compound & case & theory & remark & passivation reaction energy (negative if exothermic) exchanging atoms with O$_2$ molecules and N$_2$ molecules at a Fermi level at mid-gap of GaN [eV] \\
\hline
an N dangling bond (backed by three Ga) with O in place of the N near the interface of Si3N4 on the polar faces of GaN & 1.0 Å into the GaN from interface 2, the N face, (000-1), of GaN against Si3N4 & HSE06 & one site in one model; not checked against measurements & -4.13 \\